Computed values

Compound  Symmetry  System  experimental value  Theory  Calculated energy gap [eV]
GaPtSc  P6$_{3}$/mmc  -  -  HISS+SOC  0.0
CaRhSi$_{5}$  P4/mmm  -  -  LDA  0.0
rutile SnO2  P42/mnm  +3.6% biaxial strain in the (110) plane  unstrained SnO2 (rutile, P42/mnm): band gap 3.7 eV (0 K)  EV93  0.8
BeHgSn2As4  I-4  -  -  AK13  0.4
alpha-O$_{3}$SiSr  C2/c  +1.6% biaxial strain in (100), no Poisson relaxation  -  r2SCAN  5.2
1T-SiTe$_{2}$  -  biaxial ε$_{∥}$ = +1.2%, (0001) plane  -  M06-SX  0.0
Cd$_{2}$MgSeTe$_{2}$  P3m1  -  -  LDA  0.8
BiClSe  R3m  -  -  vdW-DF  1.4
Ir$_{2}$La$_{2}$Ni  Immm  +4.5% biaxial strain in (001), no Poisson relaxation  -  PBEsol  0.0
S$_{3}$Se$_{3}$Sn$_{2}$Zr  R3  -  -  rVV10  0.3
Pb$_{4}$Se$_{5}$Sr  Immm  -  -  evGW0@PBEsol  1.3
AlGaTe3  Cc  +2% biaxial strain in the (100) plane  -  r2SCAN  0.8
CuNbRh$_{2}$  P4/mmm  same cell size and shape as ZrRh$_{2}$Cu  -  r²SCAN+SOC  0.0
wurtzite CSi  -  -  band gap 3.3 eV (2H, indirect)  LMBJ  3.3
C40 CrSi$_{2}$  -  biaxial ε$_{∥}$ = -1%, (0001) plane  unstrained CrSi2 (P6222): band gap 0.36 eV (single crystal, indirect, optical)  HSE06  1.4
LaNaSe$_{4}$Sr$_{2}$  P2/m  -1.5% biaxial strain in (001), no Poisson relaxation  -  r2SCAN  1.8
chalcopyrite BCuSe$_{2}$  -  biaxial ε$_{∥}$ = -1.5%, (100) plane  -  r2SCAN  1.6
CoCuW2P4  P-3m1  -  -  PBEsol  0.0
N$_{4}$TaTi$_{2}$W  I4/mmm  -  -  HSE06  0.0
CdCu$_{2}$S$_{4}$Ti  I$\bar{4}$2m  -1% [100] uniaxial strain  -  r²SCAN50  4.6
MgZr$_{3}$  I4/mmm  -  -  HSE06  0.0
In$_{3}$Sb$_{2}$  P$\bar{3}$m1  -  -  rev-vdW-DF2  0.0
BLiSe$_{2}$  I$\bar{4}$2d  P = 1.5 GPa  -  rMGGAC  2.7
AlHfIrRu  F$\bar{4}$3m  same cell size and shape as TiRuIrAl  -  M11  4.6